Computed values

Calculations on a surface Ge atom (bonded to 3 Ge, and to Br of the adsorbate; 0.5 Å below the adsorbate-free surface's top heavy atom) beside reacted HBr (split into Br (on Ge) and H (on Ge)) on bare Ge(100) p(2×2) surface with tilted dimers (areal coverage of 0.78 per square nanometer) with r²SCAN on r²SCAN+rVV10 geometries (remark: other products may be lower) yield a Bader charge of Ge (ground state) of 0.35 e and a Bader charge of Ge (with the core hole, counting its charge) of 0.06 e.